Computed values

| Crystal | Theory | Distance to the nearest Cu atom (at its lowest site) [Å] | Height above the clean surface's outermost atom (at its lowest site) [Å] | Bader charge (at its lowest site) [e] | Magnitude of its Hirshfeld spin moment (at its lowest site) [μB] |
|---|---|---|---|---|---|
| Cr/Cu(100) (single adatom) | r2SCAN+rVV10 | 2.57 | 1.85 | 0.49 | 4.54 |